First-principles data

formula	case	theory	remark	result
H₃PO₄-assisted hydrolysis of the Si–O bond in Si(OH)₃-OTi(OH)₃ (titanium silicate cluster model) in aqueous solution	3 extra explicit H2O, [etchant] = 1 M, associative pathway	ωB97M-V/C-PCM//B3LYP-D4	this method missed its lab check; the metal has fewer neighbors than in many solids, so may react far more easily than its film; the metal may hold too few waters; forms with a further bridge, which can be much lower, were left out	activation free energy at 25 °C (largest rise from the reactants or any earlier minimum) 101.4 kJ/mol; log10 of the Eyring rate constant per bond (s⁻¹) at 25 °C and 1 M etchant -5.0
F⁻ attack on SiH(SiH₃)₂–H (molecular model of silicon) in water with rupture of the Si–H bond	4 extra explicit H2O, [etchant] = 1 M, associative pathway	ωB97M-V/SMD//B3LYP-D4	this method missed its lab check	activation free energy at 25 °C (largest rise from the reactants or any earlier minimum) 112.0 kJ/mol; log10 of the Eyring rate constant per bond (s⁻¹) at 25 °C and 1 M etchant -6.8; log k_2 (Eyring, per bond, k_2 in M⁻¹ s⁻¹, 25 °C, infinite dilution) -6.8
aqueous-phase Si–N bond breaking by H₃PO₄ in silicon nitride modeled by the Si(NHSiH₃)F₂-NHSiH₃ cluster	3 extra explicit H2O, [etchant] = 1 M, associative pathway	LC-ωPBE-D3(BJ)/SMD//B3LYP-D4	this method missed its lab check; ωB97M-V's Si-N barriers are far below those from measured etch rates	activation free energy at 25 °C (largest rise from the reactants or any earlier minimum) 35.5 kJ/mol; log10 of the Eyring rate constant per bond (s⁻¹) at 25 °C and 1 M etchant 6.6
oxidation of Si(GeH₃)₂(SiH₃)-H (a cluster analogue of SiGe) at its Si-H bond by ethaneperoxoic acid in aqueous media	microsolvated by 3 additional waters, 1 mol/L etchant, concerted oxidation	ωB97M-V/SMD//B3LYP-D4	this method missed its lab check; B3LYP-D4 and ωB97M-V disagree, so the saddle may be misplaced; probably too high, as this functional overestimates saddles with a long O-O bond	activation free energy at 25 °C (largest rise from the reactants or any earlier minimum) 140.0 kJ/mol; log10 of the Eyring rate constant per bond (s⁻¹) at 25 °C and 1 M etchant -11.7; log k_2 (Eyring, per bond, k_2 in M⁻¹ s⁻¹, 25 °C, infinite dilution) -11.7
aqueous cleavage of the Ge-Si bond of Ge(OSiH3)2(SiH3)-SiH3 (a cluster model of SiGe under its native oxide) by F⁻	3 extra explicit H2O, [etchant] = 1 M, associative alternative to the lowest pathway found	ωB97M-V/SMD//B3LYP-D4	this method missed its lab check; rough, as a constrained structure stands in for a saddle; ωB97M-V's barriers for Ge and SiGe are far above those from measured etch rates	activation free energy at 25 °C (largest rise from the reactants or any earlier minimum) 133.7 kJ/mol
the aqueous cleavage of the Si-C bond of Si(OH)3-CH2SiH3 (a cluster model of SiC or SiCO) by acid hydrolysis with H3O⁺	3 further explicit waters, etchant at 1 mol/L, dissociative path	ωB97M-V/C-PCM//B3LYP-D4	this method missed its lab check; probably too high, as the hydronium must stay beside the bond	activation free energy at 25 °C (largest rise from the reactants or any earlier minimum) 160.1 kJ/mol; log10 of the Eyring rate constant per bond (s⁻¹) at 25 °C and 1 M etchant -15.3
H₃PO₄-assisted hydrolysis of the Si–O bond in the silicon oxynitride cluster model Si(NH₂)₃-OSiH₃ in aqueous solution	3 extra explicit H2O, [etchant] = 1 M, associative alternative to the lowest pathway found	ωB97M-V/SMD//B3LYP-D4	this method missed its lab check	activation free energy at 25 °C (largest rise from the reactants or any earlier minimum) 100.2 kJ/mol
Si(NH₂)₂F-NHSiH₃ + NH₄⁺/HF₂⁻ reaction in water (Si–N cleavage, silicon nitride cluster model)	3 more waters included explicitly, 1 mol dm⁻³ etchant with its components already associated, proceeds associatively	ωB97M-V/SMD//B3LYP-D4	this method missed its lab check; probably overstates the barrier, as another protonated group would leave first; another path, with a much lower barrier, may be taken instead; ωB97M-V's Si-N barriers are far below those from measured etch rates	activation free energy at 25 °C (largest rise from the reactants or any earlier minimum) 58.1 kJ/mol; log10(k_Eyring/s⁻¹) per bond at 25 °C with 1 mol/L pre-associated etchant 2.6